compound; system; theory; remark; result
gas-phase reaction Al(NHMe)3 → AlH(NHMe)2 + HN=CH2; -; ωB97M(2)//PBE0-D3(BJ); not checked against measurements; reaction enthalpy at 298 K 175.8 kJ/mol
gas-phase reaction TiCp2Me2 + H2O → TiCpMe2(OH) + CpH; -; ωB97M-V//PBE0-D3(BJ); not checked against measurements; "reaction enthalpy at 298 K 7.6 kJ/mol; Gibbs energy of reaction at 298 K and 1 bar -9 kJ/mol; Gibbs energy of reaction at 500 K and 1 bar -22 kJ/mol; Gibbs energy of reaction at 700 K and 1 bar -34 kJ/mol"
addition channel of the gas-phase WO2Cl2 + N2H4 reaction leading to WO(NH2NH)(OH)Cl2; -; r²SCAN-D4//ωB97X-D3(BJ); not checked against measurements; reaction enthalpy at 298 K -67.2 kJ/mol
gas-phase abstraction reaction of Nb(CH3)3Cl2 with SiH3 to give Nb(CH3)3Cl and SiH3Cl; -; r²SCAN-D4//ωB97X-D3(BJ); the same calculation in ωB97M-V missed its lab check on transition metals' reaction enthalpies; reaction enthalpy at 298 K -52.4 kJ/mol
gas-phase reaction Ga(OMe)3 + NH3 → Ga(NH2)(OMe)2 + MeOH; -; CCSD(T)//PBE0-D3(BJ); not checked against measurements; reaction enthalpy at 298 K 14.3 kJ/mol
gas-phase reaction Sn(OMe)4 + NH3 → Sn(NH2)(OMe)3 + MeOH; -; PBE0-D3(BJ); not checked against measurements; "reaction enthalpy at 298 K 12.1 kJ/mol; reaction entropy at 298 K and 1 bar 25 J/(mol K)"
vapor-phase ligand metathesis of IrF6 with SiCl4 giving IrClF5 and SiCl3F; -; PW6B95-D3(BJ)//ωB97X-D3(BJ); "not checked against measurements; strong spin-orbit coupling is left out"; reaction enthalpy at 298 K -90.9 kJ/mol
gas-phase reaction Mo(N(CH3)2)4 → Mo(CH3NCH2)(N(CH3)2)2 + HN(CH3)2; -; PBE0-D3(BJ); not checked against measurements; "reaction enthalpy at 298 K 144.8 kJ/mol; reaction entropy at 298 K and 1 bar 210 J/(mol K)"
the gas-phase reaction ZrCp(NMe2)3 + HF → ZrF(NMe2)3 + CpH; -; ωB97M-V//PBE0-D3(BJ); not checked against measurements; "reaction enthalpy at 298 K -31.8 kJ/mol; Gibbs energy of reaction at 298 K and 1 bar -46 kJ/mol; Gibbs energy of reaction at 500 K and 1 bar -54 kJ/mol; Gibbs energy of reaction at 700 K and 1 bar -62 kJ/mol"
the gas-phase oxidative addition Ir(MeCp) + Si2H6 → Ir(MeCp)(SiH3)2; -; PBE0-D3(BJ)//ωB97X-D3(BJ); "the same calculation in ωB97M-V missed its lab check on transition metals' reaction enthalpies; strong spin-orbit coupling is left out"; reaction enthalpy at 298 K -355.1 kJ/mol
gas-phase reaction Mo(OiPr)6 → MoH(OiPr)5 + Me2CO; -; ωB97M-V//PBE0-D3(BJ); not checked against measurements; "reaction enthalpy at 298 K 129.4 kJ/mol; Gibbs energy of reaction at 298 K and 1 bar 70 kJ/mol; Gibbs energy of reaction at 500 K and 1 bar 29 kJ/mol; Gibbs energy of reaction at 700 K and 1 bar -12 kJ/mol"
vapor-phase ligand metathesis of ZnCl2 with Al(CH3)3 giving Zn(CH3)Cl and Al(CH3)2Cl; -; PW6B95-D3(BJ)//ωB97X-D3(BJ); not checked against measurements; reaction enthalpy at 298 K -49.9 kJ/mol
gas-phase protolysis Cu(iPr-amd) + CH3OH → Cu(CH3O) + HiPr-amd; HiPr-amd: N,N'-diisopropylacetamidine, iPr-amd: N,N'-diisopropylacetamidinate; r²SCAN-D4//ωB97X-D3(BJ); the same calculation in ωB97M-V missed its lab check on transition metals' reaction enthalpies; reaction enthalpy at 298 K 55.1 kJ/mol
the gas-phase protolysis AlCl3 + CH3OH → Al(CH3O)Cl2 + HCl; -; ωB97M-V//ωB97X-D3(BJ); -; "reaction enthalpy at 298 K 13.9 kJ/mol; Gibbs energy of reaction at 100 °C and 1 bar 15.0 kJ/mol; Gibbs energy of reaction at 200 °C and 1 bar 15.7 kJ/mol; Gibbs energy of reaction at 300 °C and 1 bar 16.4 kJ/mol; Gibbs energy of reaction at 400 °C and 1 bar 17.1 kJ/mol"
gas-phase reaction Zn(OMe)2 + H2S → Zn(OMe)(SH) + MeOH; -; ωB97M-V//PBE0-D3(BJ); not checked against measurements; "reaction enthalpy at 298 K -64.3 kJ/mol; Gibbs energy of reaction at 298 K and 1 bar -69 kJ/mol; Gibbs energy of reaction at 500 K and 1 bar -73 kJ/mol; Gibbs energy of reaction at 700 K and 1 bar -77 kJ/mol"
gas-phase reaction CH2C(NH2)NH2 → CH2CNH2 + NH2; -; ωB97M(2)//PBE0-D3(BJ); not checked against measurements; reaction enthalpy at 298 K 432.2 kJ/mol
vapor-phase ligand metathesis of RhF6 with Al(CH3)2Cl giving RhClF5 and Al(CH3)2F; -; ωB97M-V//ωB97X-D3(BJ); not checked against measurements; "reaction enthalpy at 298 K -75.9 kJ/mol; Gibbs energy of reaction at 100 °C and 1 bar -87.3 kJ/mol; Gibbs energy of reaction at 200 °C and 1 bar -90.2 kJ/mol; Gibbs energy of reaction at 300 °C and 1 bar -93.1 kJ/mol; Gibbs energy of reaction at 400 °C and 1 bar -95.9 kJ/mol"
vapor-phase ligand metathesis of HfCl4 with AlH3 giving HfHCl3 and AlH2Cl; -; CCSD(T)//ωB97X-D3(BJ); not checked against measurements; reaction enthalpy at 298 K 36.2 kJ/mol
gas-phase reaction Sc(Me-amd)Cp2 → ScHCp2 + CH3NC(CH3)NCH2; Me-amd: N,N'-dimethylacetamidinate; r²SCAN+rVV10//PBE0-D3(BJ); not checked against measurements; reaction enthalpy at 298 K 337.8 kJ/mol
gas-phase reaction HfMe4 + NH3 → HfMe3(NH2) + CH4; -; ωB97M-V//PBE0-D3(BJ); not checked against measurements; "reaction enthalpy at 298 K -116.9 kJ/mol; Gibbs energy of reaction at 298 K and 1 bar -119 kJ/mol; Gibbs energy of reaction at 500 K and 1 bar -121 kJ/mol; Gibbs energy of reaction at 700 K and 1 bar -122 kJ/mol"
the gas-phase ligand exchange MoCl5 + Al(CH3)3 → Mo(CH3)Cl4 + Al(CH3)2Cl; -; r²SCAN-D4//ωB97X-D3(BJ); not checked against measurements; reaction enthalpy at 298 K -84.9 kJ/mol
the gas-phase abstraction WO2Cl2 + SiH3 → WO2Cl + SiH3Cl; -; r²SCAN-D4//ωB97X-D3(BJ); "the same calculation in ωB97M-V missed its lab check on transition metals' reaction enthalpies; strong spin-orbit coupling is left out"; reaction enthalpy at 298 K 10.3 kJ/mol
gas-phase insertion reaction of SiF2 with SiH2Cl2 giving SiHCl2SiHF2; -; ωB97M-V//ωB97X-D3(BJ); -; "reaction enthalpy at 298 K -97.8 kJ/mol; Gibbs energy of reaction at 100 °C and 1 bar -38.6 kJ/mol; Gibbs energy of reaction at 200 °C and 1 bar -22.0 kJ/mol; Gibbs energy of reaction at 300 °C and 1 bar -5.6 kJ/mol; Gibbs energy of reaction at 400 °C and 1 bar 10.8 kJ/mol"
gas-phase reaction IrF5 → IrF4 + F; -; r²SCAN+rVV10//PBE0-D3(BJ); not checked against measurements; reaction enthalpy at 298 K 202.3 kJ/mol
gas-phase abstraction reaction of TaCl5 with CH3 to give TaCl4 and CH3Cl; -; PBE0-D3(BJ)//ωB97X-D3(BJ); "the same calculation in ωB97M-V missed its lab check on transition metals' reaction enthalpies; strong spin-orbit coupling is left out"; reaction enthalpy at 298 K -0.2 kJ/mol
gas-phase oxidative addition Rh(EtCp)(CO) + Si2H6 → Rh(EtCp)(SiH3)2(CO); -; PBE0-D3(BJ)//ωB97X-D3(BJ); the same calculation in ωB97M-V missed its lab check on transition metals' reaction enthalpies; reaction enthalpy at 298 K -263.1 kJ/mol
gas-phase reaction HfEt4 + NH3 → HfEt3(NH2) + C2H6; -; r²SCAN-D4//PBE0-D3(BJ); not checked against measurements; reaction enthalpy at 298 K -125.8 kJ/mol
vapor-phase ligand metathesis of NbF5 with AlH(CH3)2 giving NbHF4 and Al(CH3)2F; -; r²SCAN-D4//ωB97X-D3(BJ); not checked against measurements; reaction enthalpy at 298 K -25.6 kJ/mol
the gas-phase abstraction MoH2Cp2 + O → MoHCp2 + OH; -; ωB97M-V//ωB97X-D3(BJ); this method missed its lab check on transition metals' reaction enthalpies; "reaction enthalpy at 298 K -153.1 kJ/mol; Gibbs energy of reaction at 100 °C and 1 bar -165.2 kJ/mol; Gibbs energy of reaction at 200 °C and 1 bar -168.3 kJ/mol; Gibbs energy of reaction at 300 °C and 1 bar -171.2 kJ/mol; Gibbs energy of reaction at 400 °C and 1 bar -174.1 kJ/mol"
gas-phase reaction of Ni(CO)3 with Si2H6 giving the oxidative-addition product Ni(SiH3)2(CO)3; -; ωB97M-V//ωB97X-D3(BJ); "this method missed its lab check on transition metals' reaction enthalpies; the bond is only partly broken in the product"; "reaction enthalpy at 298 K -28.1 kJ/mol; Gibbs energy of reaction at 100 °C and 1 bar 31.6 kJ/mol; Gibbs energy of reaction at 200 °C and 1 bar 48.4 kJ/mol; Gibbs energy of reaction at 300 °C and 1 bar 65.2 kJ/mol; Gibbs energy of reaction at 400 °C and 1 bar 81.9 kJ/mol"
gas-phase reaction of Pt(PF3)3 with HCl giving the oxidative-addition product PtHCl(PF3)3; -; r²SCAN-D4//ωB97X-D3(BJ); "the same calculation in ωB97M-V missed its lab check on transition metals' reaction enthalpies; the path may end in a higher isomer of the product"; reaction enthalpy at 298 K -33.0 kJ/mol
the gas-phase reaction Al(CH2CHCH2)(CH3)2 → Al(CH3) + CH3CH2CHCH2; -; rev-vdW-DF2//PBE0-D3(BJ); not checked against measurements; reaction enthalpy at 298 K 154.3 kJ/mol